Calculations on In$_{2}$GaTeSe$_{2}$ [P3m1, trigonal] (+1.6% uniaxial strain along [11-20]) with rVV10 yield an elastic strain energy of 1.199 meV per atom and a tension-positive uniaxial stress of 0.765 GPa.
Calculations on GeSi7 [Pmm2] (+2% uniaxial strain along [001]) with MACE-MPA-0 (machine-learned potential) yield an elastic strain energy of 2.205 meV per atom and a tension-positive uniaxial stress of 1.755 GPa.
With r2SCAN+SOC, we obtain for KInS [P2$_{1}$/m, monoclinic] (+2% biaxial strain in the (001) plane) an elastic strain energy of 1.779 meV per atom and a mean in-plane normal stress in the tension-positive convention of 0.459 GPa.
With r²SCAN, we obtain for NiAs-type magnesium telluride [P6$_{3}$/mmc, hexagonal] (+3% shear strain between [1-100] and [11-20]) an elastic strain energy of 1.771 meV per atom and a shear stress τ of 0.719 GPa.
Calculations on Sc$_{2}$O$_{2}$Se [P$\bar{3}$m1, trigonal] (-3% uniaxial strain along [0001], other dimensions held) with SevenNet-l3i5 (machine-learned potential) yield an elastic strain energy of 7.858 meV per atom and a tension-positive uniaxial stress of -5.813 GPa.
Calculations on D019 Fe3Ga [P63/mmc] (+1.6% uniaxial strain along [0001], other dimensions held) with PET-OMat-S (machine-learned potential) yield an elastic strain energy of 2.256 meV per atom and a tension-positive uniaxial stress of 3.699 GPa.
Calculations on KTaO3 [Pm-3m] (+1.5% uniaxial strain along [110]) with PBEsol yield an elastic strain energy of 2.395 meV per atom and a tension-positive uniaxial stress of 4.227 GPa.
Calculations on CSi3 [P-6m2] (+2.25% biaxial strain in the (0001) plane) with PET-OMat-S (machine-learned potential) yield an elastic strain energy of 5.457 meV per atom and a mean in-plane normal stress in the tension-positive convention of 3.151 GPa.
With PBEsol, we obtain for InBiO$_{2}$ [P6$_{3}$/mmc, hexagonal] (-3.6% biaxial strain in the (11-20) plane) (remark: doubtful) an elastic strain energy of 29.66 meV per atom.
Calculations on ScPt$_{2}$Zn [I4/mmm, tetragonal] (-2.25% uniaxial strain along [100], other dimensions held) with MACE-MPA-0 (machine-learned potential) yield an elastic strain energy of 5.775 meV per atom and a tension-positive uniaxial stress of -5.263 GPa.
With LDA, we obtain for In$_{2}$Ga$_{2}$BAs$_{5}$ [I$\bar{4}$m2, tetragonal] (+3% uniaxial strain along [110]) an elastic strain energy of 4.507 meV per atom and a tension-positive uniaxial stress of 2.229 GPa.
With PET-OMAD-S (machine-learned potential), we obtain for InAl$_{2}$P$_{2}$As [I$\bar{4}$m2, tetragonal] (-1.2% uniaxial strain along [110]) an elastic strain energy of 0.602 meV per atom and a tension-positive uniaxial stress of -0.699 GPa.
With PBEsol, we obtain for CdHgZn$_{2}$Te$_{4}$ [Cm, monoclinic] (-1% uniaxial strain along [100]) an elastic strain energy of 0.592 meV per atom and a tension-positive uniaxial stress of -0.612 GPa.
With LDA, we obtain for trigonal Se [P3121] (+3% uniaxial strain along [0001]) (remark: doubtful: it relaxed to a cell whose proportions differ from the given one's by over 8%) an elastic strain energy of 5.092 meV per atom and a tension-positive uniaxial stress of 2.436 GPa.
Calculations on fluorite-type strontium dichloride [Fm$\bar{3}$m, cubic] (-4.5% biaxial strain in the (001) plane, other dimensions held) with optB88-vdW yield an elastic strain energy of 37.72 meV per atom and a mean in-plane normal stress in the tension-positive convention of -5.229 GPa.
With LDA, we obtain for Ti3InN [Pm-3m] (-1% biaxial strain in the (001) plane) an elastic strain energy of 0.354 meV per atom and a mean in-plane normal stress in the tension-positive convention of -0.760 GPa.